Computed values

1. molecular H2 at an interstitial site in a-InGaZnO4 with a reduced density of 5.24 g/cm³, Fermi level at the conduction band minimum, against H2 gas: DFT-r2SCAN (remark: a learned potential made the glass; not checked against measurements) standard deviation of the formation energy across sites next to voids where H2 remains intact (q = 0) 0.04 eV